{"compound": "amorphous In-Ga oxide (In:Ga = 3:1)", "system": "O atom (bonded to 4 In; 3.15 Å from the defect) at an O vacancy (charge +2; the missing O was bonded to 4 In and 1 Ga; nearest metals Ga at 2.2 Å, In at 2.2 Å, In at 2.4 Å, In at 2.5 Å and In at 2.6 Å)", "method": "DFT (r2SCAN)", "remark": "not checked against measurements; a learned potential made the glass; includes a lasting rearrangement of the glass; without the cell's charged background, about 0.2 eV higher per unit of positive charge; with the core hole its sign may differ", "initial-state O 1s binding-energy shift (relative to its element's mean in the defect-free film) [eV]": 0.14, "initial-state O 1s binding-energy shift (relative to the same atom without the defect) [eV]": -0.11}
{"compound": "Ta", "space_group": "Im-3m, No. 229", "system": "free-standing (110) slab, 1.4 nm thick,, at 300 K, for charge transport in the [001] direction in a slab of 6 atomic planes", "method": "DFT (r2SCAN)", "remark": "not checked against measurements", "ballistic conductance per width (Fermi level shifted by -0.2 eV) [G₀/nm]": 30.3, "ballistic conductance per width (Fermi level shifted by -0.1 eV) [G₀/nm]": 29.3, "ballistic conductance per width (Fermi level shifted by +0.1 eV) [G₀/nm]": 29.6, "ballistic conductance per width (Fermi level shifted by +0.2 eV) [G₀/nm]": 27.7}
{"compound": "In-Ga-O in the amorphous phase (In:Ga at. ratio 2:1)", "system": "In atom (bonded to 6 O; to 7 O without the defect; 2.39 Å from the defect) at an O vacancy (charge +2; the missing O was bonded to 3 In and 1 Ga; nearest metals In at 2.1 Å, Ga at 2.1 Å, In at 2.4 Å, In at 2.7 Å and Ga at 3.1 Å)", "method": "DFT (r2SCAN)", "remark": "such values missed their lab check, which had only other elements; a learned potential made the glass", "quadrupole coupling C_Q of ¹¹⁵In [MHz]": -208, "field-gradient asymmetry η": 0.35}
{"compound": "dissociative electron attachment to gas-phase AsF2Cl yielding AsFCl⁻ + F", "method": "CCSD(T)//ωB97X-D3(BJ)", "remark": "not checked against measurements", "thermochemical threshold energy at 0 K [eV]": 3.31}
{"compound": "bare Rh(111)", "system": "Sn atom (in C6H18N3Sn; bonded to 3 N, and to Rh of the surface) of reacted Sn(NMe2)4 (split into C6H18N3Sn (on Rh) and C2H6N (on Rh)), coverage 1.01 per nm²", "method": "r2SCAN ΔSCF on r2SCAN+rVV10 geometries", "remark": "its lab check passed, but had no case like this; its calibration, in a metal, may not carry over; other products may be lower", "core-level Sn 3d5/2 binding energy (from the Fermi level, calibrated to one measured line) [eV]": 485.64}
{"compound": "single N atom inserted into amorphous Ru50Ta50", "system": "in one cell, at the most stable site, with nearby atoms Ta 2.03, Ta 2.07, Ta 2.15, Ta 2.22, Ta 2.22 Å away, without zero-point energy", "method": "DFT (r2SCAN)", "remark": "not checked against measurements; a learned potential made the glass", "solution energy at the most stable site (per atom, from N2 gas) [eV]": -2.04}
{"compound": "polar orthorhombic (Pca21) Hf0.5Zr0.5O2 with Se on 3.12% of the anion sites", "system": "stress-free, one quasi-random Hf16Zr16O62Se2 cell", "method": "DFT (PBEsol)", "remark": "not checked against measurements", "lattice constant a [Å]": 5.278, "lattice constant b [Å]": 5.082, "lattice constant c [Å]": 5.079}
{"compound": "Si-N bond breaking by H3PO4 (aqueous, SiO_xN_y cluster model Si(OSiH3)2(NH2)-NHSiH3)", "system": "3 added explicit waters, c(etchant) = 1 mol/L, along the associative path", "method": "LC-ωPBE-D3(BJ)/SMD//B3LYP-D4", "remark": "this method missed its lab check", "Gibbs energy of the reactant complex relative to the separated reactants (25 °C) [kJ/mol]": 3.7, "Gibbs energy of the first transition state relative to the separated reactants (Si-O forms, 25 °C) [kJ/mol]": 22.5, "Gibbs energy of the first intermediate relative to the separated reactants (adduct, 25 °C) [kJ/mol]": -12.2, "Gibbs energy of the second transition state relative to the separated reactants (2 H transfers, 25 °C) [kJ/mol]": 4.5, "Gibbs energy of the second intermediate relative to the separated reactants (adduct, 25 °C) [kJ/mol]": -23.3, "Gibbs energy of the third transition state relative to the separated reactants (Si-N breaks, 25 °C) [kJ/mol]": -5.9}
{"compound": "amorphous phase of Al2O3", "system": "one He atom, at the TS, bottleneck of one cell, ring = 6 Al + 6 O, d(bottleneck center–nearest atom) = 1.7 Å in the unperturbed host, guest–host d_min = 2.06 Å for He···O", "method": "r2SCAN+rVV10", "remark": "a learned potential made the glass", "Bader charge of He [e]": -0.05, "largest displacement of an atom of the glass [Å]": 0.54, "strain energy of the glass [eV]": 0.46}
{"compound": "unsupported (100) slab of rutile TiO2 (space group P42/mnm) containing 6 cation layers", "system": "2×2 supercell, 5 H2O adsorbed on each surface per 54 Å² cell", "method": "r2SCAN on r2SCAN+rVV10 geometries", "remark": "not checked against measurements; some molecules are loosely bound and turn easily; sensitive to the arrangement of H", "magnitude of the difference between its faces' vacuum levels [eV]": 0.01}
{"compound": "reaction MoCl5* + Si* → MoCl4* + SiCl* on Si-terminated hexagonal MoSi2(10-11)", "method": "rev-vdW-DF2", "remark": "this method missed its lab check; the surface itself rearranges", "activation barrier from the separately adsorbed reactants [eV]": 1.13}
{"compound": "gaseous MoI3", "method": "PBE0-D3(BJ)", "energy of the broken-symmetry doublet relative to the quartet [kJ/mol]": 65.4}